We ran r2SCAN+rVV10 on ScCu2Zn4 (space group I4/mmm, tetragonal) and found that its r2SCAN+rVV10 work of adhesion to MgO(001) is 0.73 J/m^2 and its wetting ratio with the (001) surface of MgO calculated using r2SCAN with rVV10 nonlocal correlation is 0.25.
We ran r2SCAN+rVV10 on Nb2Mo (space group I4/mmm, tetragonal) and found that its r2SCAN+rVV10 work of adhesion to MgO(001) is 0.87 J/m^2.
When LaSnBi (space group P4/nmm, tetragonal) (partner: MgO(001)) is calculated with r2SCAN+rVV10, the r2SCAN+rVV10 work of adhesion to MgO(001) is 0.47 J/m^2.
We ran r2SCAN+rVV10 on TaMo (space group Cmmm, orthorhombic) and found that its r2SCAN+rVV10 work of adhesion to MgO(001) is 1.71 J/m^2.
We ran r2SCAN+rVV10 on Ta2Tc (space group I4/mmm, tetragonal) and found that its r2SCAN+rVV10 work of adhesion to MgO(001) is 2.17 J/m^2.
We ran r2SCAN+rVV10 on LaSi (space group Cmcm, orthorhombic) and found that its r2SCAN+rVV10 work of adhesion to MgO(001) is 0.47 J/m^2, its interface energy γ_int on MgO(001) from r²SCAN+rVV10 is 1.85 J/m^2 and its wetting ratio with the (001) surface of MgO calculated using r2SCAN with rVV10 nonlocal correlation is 0.22.
When YNi4Si (space group Cmmm) is calculated with r2SCAN+rVV10, the r2SCAN+rVV10 work of adhesion to MgO(001) is 0.91 J/m^2.
When Heusler Cu2HfAl (space group Fm-3m, cubic) is calculated with r2SCAN+rVV10, the r2SCAN+rVV10 work of adhesion to MgO(001) is 1.55 J/m^2.
We ran r2SCAN+rVV10 on Sc5HfN6 (space group C2/m, monoclinic) and found that its r2SCAN+rVV10 work of adhesion to MgO(001) is 2.46 J/m^2.
We ran r2SCAN+rVV10 on ScZr2In (space group I4/mmm, tetragonal) and found that its r2SCAN+rVV10 work of adhesion to MgO(001) is 2.22 J/m^2.
When Rh2Ir (space group Cmcm, orthorhombic) is calculated with r2SCAN+rVV10, the r2SCAN+rVV10 work of adhesion to MgO(001) is 1.26 J/m^2, the interface energy γ_int on MgO(001) from r²SCAN+rVV10 is 3.30 J/m^2 and the wetting ratio with the (001) surface of MgO calculated using r2SCAN with rVV10 nonlocal correlation is 0.19.
We ran r2SCAN+rVV10 on Y3HgTe2 (space group P-3m1, trigonal) (partner: MgO(001), face: (0 0 1)) and found that its r2SCAN+rVV10 work of adhesion to MgO(001) is 0.72 J/m^2 and its wetting ratio with the (001) surface of MgO calculated using r2SCAN with rVV10 nonlocal correlation is 0.32.
When Ti2C (space group P4_2/mnm, tetragonal) is calculated with r2SCAN+rVV10, the r2SCAN+rVV10 work of adhesion to MgO(001) is 1.46 J/m^2 and the wetting ratio with the (001) surface of MgO calculated using r2SCAN with rVV10 nonlocal correlation is 0.29.
When Sc4SbTe4 (space group C2/m, monoclinic) (partner: MgO(001), face: (3 1 -2)) is calculated with r2SCAN+rVV10, the r2SCAN+rVV10 work of adhesion to MgO(001) is 0.51 J/m^2, the wetting ratio with the (001) surface of MgO calculated using r2SCAN with rVV10 nonlocal correlation is 0.46 and the interface energy γ_int on MgO(001) from r²SCAN+rVV10 is 1.31 J/m^2.
When AlB2-type VB2 (space group P6/mmm) is calculated with r2SCAN+rVV10, the r2SCAN+rVV10 work of adhesion to MgO(001) is 2.04 J/m^2 and the wetting ratio with the (001) surface of MgO calculated using r2SCAN with rVV10 nonlocal correlation is 0.31.
We ran r2SCAN+rVV10 on rock-salt TaC (space group Fm-3m, cubic) and found that its r2SCAN+rVV10 work of adhesion to MgO(001) is 2.30 J/m^2.